At the optB88-vdW//rev-vdW-DF2 level, Cl loss from AlCl3* to give AlCl2* and Cl* on the Al-terminated (110) facet of Al3Ti already carrying 8.6 Br adatoms per nm² (A = 1.4 nm²) (remark: the same calculation in rev-vdW-DF2 missed its lab check on clean surfaces' barriers; the surface itself rearranges; the layer has a lower arrangement that the search missed; the layer rearranges into a higher form than its reference, and a lower one may exist; may include a further rebuilding of the surface; only an estimate, as no saddle converged) shows an activation barrier from the adsorbed reactant of 1.04 eV. According to harmonic transition-state theory on r2SCAN+rVV10//rev-vdW-DF2, the reaction Ni(CH2CHCH2)2* → Ni(CH2CHCH2)(CH2CHCH)* + H* on Ni/Si-terminated NiSi(111) precovered with 2.6 N(CH3)2 per nm² (1.16 nm² cell) (remark: the same calculation in rev-vdW-DF2 missed its lab check on clean surfaces' barriers; the layer rearranges into a higher form than its reference, and a lower one may exist; any barrier to entering the layer is left out; may be too fast, as any rise to the separated fragments isn't counted) has a log10 of the reaction probability per collision from the gas (300 °C, if the layer doesn't block it) of 0.0. At the HSE level, the Hf$_\text{Al}$-Mg$_\text{Al}$ complex in w-AlN (ground-state configuration in each charge state) (remark: not checked against measurements) shows a relaxation volume (charge +1, Fermi level at the valence band top) of 13.1 Å³, a relaxation volume (charge +1, Fermi level at the conduction band bottom) of 20.1 Å³, a slope of the formation energy with tensile biaxial strain in the (001) plane (charge +1, Fermi level at the valence band top) of -274 meV/%, a slope of the formation energy with tensile strain under uniaxial stress along [100] (charge +1, Fermi level at the valence band top, minimum over orientations) of -98 meV/% and a slope of the formation energy with tensile strain under uniaxial stress along [100] (charge +1, Fermi level at the valence band top, maximum over orientations) of -97 meV/%. According to scalar-relativistic ωB97M-V, a pair of neutral Hf and Tl atoms in vacuum (energies in the center-of-mass system, collision at zero impact parameter, lowest state found) (remark: not checked against measurements) has a distance of closest approach (at 300 eV) of 1.018 Å, a distance of closest approach (at 1000 eV) of 0.776 Å and a distance of closest approach (at 3000 eV) of 0.587 Å. At the DD-RSH-CAM level, Ir on Ti's site in tetragonal PbTiO3 (P4mm) (remark: spin-orbit coupling matters here, and is left out; less sure for a partly filled d or f shell) shows a transition level above valence band (+2/+1) of 0.51 eV, a transition level below conduction band (+2/+1) of 3.35 eV, a transition level above valence band (+1/0) of 1.32 eV, a transition level below conduction band (+1/0) of 2.54 eV, a transition level above valence band (0/-1) of 1.57 eV and a transition level below conduction band (0/-1) of 2.29 eV. At the PBE0-D3(BJ)//ωB97X-D3(BJ) level, the gas-phase formation of SiHBrI$_2$ and H$_2$ from SiH$_2$I$_2$ and HBr by protonolysis (remark: the same calculation in ωB97M-V missed its lab check on activation energies) shows an activation enthalpy at 298 K (from separated reactants, singlet path) of 131.7 kJ/mol. At the RPBE on r2SCAN+rVV10 geometries level, FE Hf$_{0.5}$Zr$_{0.5}$O$_2$(111) (Pca2_1) between (111)-oriented rhodium plates with no voltage across them (6 cation planes thick, ordered alloy, fcc Rh strained to fit the film, abrupt single-domain model, polarization counted from cubic fluorite, with 1/2 H added for each outermost cation at its top interface) (remark: not checked against measurements; such voltages were far off in lab checks, mostly with the wrong sign) shows a built-in voltage (top electron barrier minus bottom, at zero displacement field) of 0.03 V. According to LAK on r2SCAN geometries, an In atom (bonded to 6 O; 2.66 Å from the defect) at interstitial H (charge -1; as a hydroxyl; nearest metals Ga at 2.4 Å, In at 2.4 Å, In at 2.5 Å, In at 2.7 Å and In at 3.5 Å) in a-InGaO (In:Ga = 3:1) (remark: such values missed their lab check, which had only other elements; a learned potential made the glass; metals trap two of the electrons, and in HSE06 such forms are almost never as stable as charge +1; includes a lasting rearrangement of the glass) has a quadrupole coupling C_Q of ¹¹⁵In of 201 MHz. At the RPBE on r2SCAN geometries level, substitutional Ir on the Nb site in amorphous NbN (mean of the per-site values) (remark: not checked against measurements; a learned potential made the glass; some hops end in hardly any well; some hops don't start from their lowest state; sites were chosen for an easy hop of the host's atom) shows an activation energy of the vacancy hop relative to Nb's own (barrier difference less binding) of 0.39 eV. According to LAK on r2SCAN geometries, an O atom (bonded to 3 Ga; 3.82 Å from the defect) at interstitial H (charge +1; as a hydroxyl; nearest metals Zn at 2.2 Å, Ga at 2.3 Å, Zn at 2.4 Å, Zn at 2.6 Å and Ga at 2.6 Å) in a-GaZnO (Ga:Zn = 1:1) (remark: such values missed their lab check; a learned potential made the glass) has a quadrupole coupling C_Q of ¹⁷O of 5.56 MHz. According to transition-state theory with Eckart tunneling on ωB97M-V//ωB97X-D3(BJ), the gas-phase reaction Hf(MeCp)2(CH3)2 + cyclo[OSiH2OSiH2OSiH2] → Hf(OSiH2OSiH2OSiH2(cyclo[C(CH3)CHCHCHCH]))(MeCp)(CH3)2 (second reactant: a molecular model of a siloxane ring of three Si; surface modeled: silica) (remark: not checked against measurements; another of the model's groups binds in the highest saddle, which may lie too low) has a log10 of the rate constant in cm³ molecule⁻¹ s⁻¹ (100 °C, high-pressure limit) of -42.3, a log10 of the rate constant in cm³ molecule⁻¹ s⁻¹ (200 °C, high-pressure limit) of -36.7, a log10 of the rate constant in cm³ molecule⁻¹ s⁻¹ (300 °C, high-pressure limit) of -33.1 and a log10 of the rate constant in cm³ molecule⁻¹ s⁻¹ (400 °C, high-pressure limit) of -30.5. According to r2SCAN+rVV10, pyridine adsorbed on GaAs(100)-(2×2), ending in As-S pairs (coverage 0.78 per nm², intact) has a shortest bond from adsorbate N to surface As of 2.23 Å.